{"formula": "MnIr3", "sg": "Pm-3m", "xc": "LDA", "density of electronic states g(E) within roughly 0.4 eV on either side of the Fermi level [states/eV per atom]": 0.994, "spin polarisation of the electronic states near the Fermi level [%]": 22.10, "largest local spin magnetic moment μ_spin [Bohr magnetons]": 2.010, "magneto-crystalline anisotropy energy per atom (positive values indicate an easy axis) [meV/atom]": 0.000, "magnetocrystalline anisotropy energy density (positive for an easy axis) [MJ/m³]": 0.000, "m_L (most magnetic element) [Bohr magnetons]": 0.119}
{"formula": "OsRu8As6", "sg": "No. 148", "xc": "HSE06", "remark": "doubtful: it includes the strain energy of another functional's geometry", "formation energy per atom [eV per atom]": -0.20}